{"formula": "GeSi3O8", "sg": "Cmmm", "xc": "HSE06+BSE", "index of refraction n at a wavelength of 589 nm accounting for electron-hole attraction": 1.823}
{"formula": "gallium(II) sulfide", "sg": "#166", "case": "-3% uniaxial strain parallel to [11-20]", "experiment": "unstrained GaS (P63/mmc): refractive index 2.715 (at 633 nm)", "xc": "HSE06+BSE", "index of refraction n at a wavelength of 589 nm accounting for electron-hole attraction": 2.773}
{"formula": "anatase (titanium dioxide)", "experiment": "refractive index 2.49 (anatase, at 589 nm, bulk)", "xc": "HSE06+BSE", "index of refraction n at a wavelength of 589 nm accounting for electron-hole attraction": 2.560}
{"formula": "scandium aluminate", "sg": "#167", "xc": "HSE06+BSE", "index of refraction n at a wavelength of 589 nm accounting for electron-hole attraction": 2.161}
{"formula": "Al1 Cu1 Se4 Si1", "sg": "#82", "xc": "HSE06+BSE", "index of refraction n at a wavelength of 589 nm accounting for electron-hole attraction": 2.940}
{"formula": "Li2Mg2TlGaO6", "sg": "C2", "xc": "HSE06+BSE", "index of refraction n at a wavelength of 589 nm accounting for electron-hole attraction": 2.079}
{"formula": "aluminum nitride", "sg": "#136", "case": "+2% (110) biaxial strain, out-of-plane dimension fixed", "experiment": "unstrained AlN (wurtzite, P63mc): refractive index 2.25 (at 400 nm)", "xc": "HSE06+BSE", "index of refraction n at a wavelength of 589 nm accounting for electron-hole attraction": 2.190}
{"formula": "Ba3SrHf4O12", "sg": "Amm2", "case": "+1.2% biaxial strain in the (001) plane", "xc": "HSE06+BSE", "index of refraction n at a wavelength of 589 nm accounting for electron-hole attraction": 2.164}